When MgHg2Zn3Te6 [Pmm2] (at 3 GPa) is calculated with PET-OMAD-S (machine-learned potential), the V/N is 29.2 A^3/atom.
We ran DFT-r2SCAN on Ag2CaSiS4 [Pmn2_1] (-1.5% biaxial strain in the (001) plane) and found that its V/N is 22.9 A^3/atom.
We ran optB88-vdW on Pb3ZnS4 [P4/mmm] and found that its calculated band gap is 0.32 eV.
We ran DFT-HSE06 on In7Te10 [R32] (at 3 GPa) and found that its calculated band gap is 1.65 eV.
We ran LAK on ZrTi7Au2Ag2 [I4mm] and found that its density of states within about 0.4 eV of the Fermi energy is 0.615 states/eV per atom.
When RuPd3 [Pm-3m] is calculated with DFT-r2SCAN, the calculated band gap is 0.00 eV.
We ran DFT-r2SCAN on Li4B4TeSSe6 [P1] and found that its CBM effective mass is 0.43 m_0.
When MoPdB2 [Pnma] is calculated with DFT-PBEsol, the V/N is 10.5 A^3/atom.
We ran DFT-r2SCAN on Mo3CAs [Cmcm] (+1.5% biaxial strain in the (001) plane) and found that its calculated band gap is 0.00 eV.
Experimentally, VPt3 (phase not stated) has an ordered moment of 1 μB (for V, 1.7 K, atomically ordered). When VPt3 [P63/mmc] (spins alternating (0001) planes) is calculated with DFT-HSE06, the density of states within about 0.2 eV of the Fermi energy is 0.714 states/eV per atom, the max. atomic spin moment ms is 1.719 Bohr magnetons and the ΔE with respect to the FM-initialized state is -39.02 meV per V atom.
We ran DFT-PBEsol on B7NP6 [I-4m2] and found that its V/N is 10.7 A^3/atom.
When Lu3Co2Zn [P4/mmm] is calculated with PBEsol+U, the density of states within about 0.2 eV of the Fermi energy is 0.572 states/eV per atom, the degree of spin polarisation around EF is 9.19 % and the max. atomic spin moment ms is 0.471 Bohr magnetons.